Calculated properties

Q: What does r²SCAN give for tetragonal ScRh$_2$PtB (#123)?
A: The formation energy is -0.85 eV per atom.

Task: estimate the r²SCAN result for Mg2Ir3PdSi4 (P-4m2).
Answer: formation energy -0.66 eV per atom

Q: What does r²SCAN give for Na3Ca2PuO6 (C2/m)?
A: The formation energy is -2.69 eV per atom.

Q: What does r²SCAN give for orthorhombic TaNbMo (#42)?
A: The formation energy is -0.07 eV per atom.

Task: estimate the r²SCAN result for trigonal K$_2$Ti$_2$Sn$_2$O$_7$ (#164).
Answer: formation energy -2.47 eV per atom

Q: What does r2SCAN+rVV10 give for cubic ordered Cs$_{0.25}$Rb$_{0.75}$Br (#221)?
A: The formation energy is -1.98 eV per atom.

Q: What does r²SCAN give for tetragonal Ti$_4$FeRu$_5$ (#123)?
A: The formation energy is -0.66 eV per atom.

Q: What does r2SCAN+rVV10 give for triclinic KAg$_2$SnCl$_8$ (#2)?
A: The formation energy is -1.11 eV per atom.

Task: estimate the r²SCAN result for orthorhombic ordered Mg$_{1.5}$Zn$_{4.5}$Al (#71).
Answer: formation energy -0.04 eV per atom

Task: estimate the r²SCAN result for tetragonal MnSn$_4$ (#139).
Answer: formation energy 0.05 eV per atom

Q: What does r2SCAN+rVV10 give for rhombohedral K$_4$NaCe$_3$S$_8$ (#166)?
A: The formation energy is -1.90 eV per atom.

Task: estimate the r²SCAN result for cubic Cu$_2$RhGa (#216).
Answer: formation energy -0.27 eV per atom

Q: What does r2SCAN+rVV10 give for tetragonal Y$_8$SiBi$_5$ (#82)?
A: The formation energy is -0.94 eV per atom.

Task: estimate the r²SCAN result for trigonal Ni$_2$PtAl$_3$ (#164).
Answer: formation energy -0.79 eV per atom

Q: What does r2SCAN+rVV10 give for monoclinic C$_{11}$H$_{12}$Cl$_4$CuN$_2$ (#15)?
A: The formation energy is -0.20 eV per atom.

Task: estimate the r2SCAN+rVV10 result for orthorhombic Cs$_3$Cu$_2$I$_5$ (#62).
Answer: formation energy -1.16 eV per atom

Q: What does r2SCAN+U+rVV10 give for triclinic CsSrCo$_2$Br$_8$ (#2)?
A: The formation energy is -1.22 eV per atom.

Q: What does r²SCAN give for tetragonal Ca$_2$Au$_4$ZnSn$_3$ (#115)?
A: The formation energy is -0.51 eV per atom.

Task: estimate the r²SCAN result for CrFe5Pt6 (Cmmm).
Answer: formation energy -0.36 eV per atom

Q: What does r²SCAN give for hexagonal Y$_2$ZrZn$_6$ (#191)?
A: The formation energy is -0.39 eV per atom.

Q: What does r2SCAN+rVV10 give for K6OI2Cl2 (C2/m)?
A: The formation energy is -1.74 eV per atom.

Task: estimate the r2SCAN+rVV10 result for triclinic Mg$_6$InBi$_5$ (#2).
Answer: formation energy -0.14 eV per atom

Task: estimate the r²SCAN result for CaLa4Y3S8 (R-3m).
Answer: formation energy -2.36 eV per atom

Task: estimate the r2SCAN+rVV10 result for KCuSe (Cmcm).
Answer: formation energy -0.78 eV per atom